{"compound": "LiIr", "space_group": "P-6m2", "method": "RPBE + Boltzmann transport", "remark": "the same calculation in r2SCAN missed its lab check", "EMFP at 295 K, ∥ a (ρλ product / phonon-limited resistivity) [nm]": 8.14, "electron mean free path λ along c at 295 K, from the ρλ product and the phonon-limited resistivity [nm]": 5.67, "a-axis electron mean free path at 295 K (current-weighted average) [nm]": 8.90, "c-axis electron mean free path at 295 K (current-weighted average) [nm]": 8.80}
{"compound": "D022 Al3Nb", "space_group": "I4/mmm", "system": "D022 structure", "method": "PBEsol + Boltzmann transport", "remark": "the same calculation in r2SCAN missed its lab check", "EMFP at 295 K, ∥ a (ρλ product / phonon-limited resistivity) [nm]": 33.9, "electron mean free path λ along c at 295 K, from the ρλ product and the phonon-limited resistivity [nm]": 29.3, "a-axis electron mean free path at 295 K (current-weighted average) [nm]": 42.3, "c-axis electron mean free path at 295 K (current-weighted average) [nm]": 42.6}
{"compound": "γ-MoNi3", "system": "a < b setting", "method": "PBEsol + Boltzmann transport", "remark": "the same calculation in r2SCAN missed its lab check", "EMFP at 295 K, ∥ a (ρλ product / phonon-limited resistivity) [nm]": 4.38, "electron mean free path in the b direction at 295 K, as the ρλ product over the electron-phonon resistivity [nm]": 4.97, "electron mean free path λ along c at 295 K, from the ρλ product and the phonon-limited resistivity [nm]": 4.75, "a-axis electron mean free path at 295 K (current-weighted average) [nm]": 5.22, "λe along b (current-weighted, T = 295 K) [nm]": 5.37, "c-axis electron mean free path at 295 K (current-weighted average) [nm]": 5.93}
{"compound": "L10 MgIn", "method": "RPBE + Boltzmann transport", "remark": "the same calculation in r2SCAN missed its lab check", "EMFP at 295 K, ∥ a (ρλ product / phonon-limited resistivity) [nm]": 13.5, "electron mean free path λ along c at 295 K, from the ρλ product and the phonon-limited resistivity [nm]": 12.3, "a-axis electron mean free path at 295 K (current-weighted average) [nm]": 14.0, "c-axis electron mean free path at 295 K (current-weighted average) [nm]": 12.8}
{"compound": "PdCd", "space_group": "P4/mmm", "method": "r²SCAN + Boltzmann transport", "remark": "this method missed its lab check", "EMFP at 295 K, ∥ a (ρλ product / phonon-limited resistivity) [nm]": 33.9, "electron mean free path λ along c at 295 K, from the ρλ product and the phonon-limited resistivity [nm]": 38.5, "a-axis electron mean free path at 295 K (current-weighted average) [nm]": 37.1, "c-axis electron mean free path at 295 K (current-weighted average) [nm]": 39.7}
{"compound": "D022 NbPd3", "space_group": "I4/mmm", "method": "r²SCAN + SOC + Boltzmann transport", "remark": "the same calculation in r2SCAN missed its lab check", "EMFP at 295 K, ∥ a (ρλ product / phonon-limited resistivity) [nm]": 10.4, "electron mean free path λ along c at 295 K, from the ρλ product and the phonon-limited resistivity [nm]": 9.83, "a-axis electron mean free path at 295 K (current-weighted average) [nm]": 12.1, "c-axis electron mean free path at 295 K (current-weighted average) [nm]": 12.2}
{"compound": "B2 IrAl", "space_group": "Pm-3m", "method": "r²SCAN + SOC + Boltzmann transport", "remark": "the same calculation in r2SCAN missed its lab check", "electron mean free path λ at 295 K, from the ρλ product and the phonon-limited resistivity [nm]": 58.2, "current-weighted average mean free path of electrons at 295 K [nm]": 97.7}
{"compound": "MgAg2Cd", "space_group": "Fm-3m", "method": "r²SCAN + SOC + Boltzmann transport", "remark": "the same calculation in r2SCAN missed its lab check", "electron mean free path λ at 295 K, from the ρλ product and the phonon-limited resistivity [nm]": 20.9, "current-weighted average mean free path of electrons at 295 K [nm]": 21.9}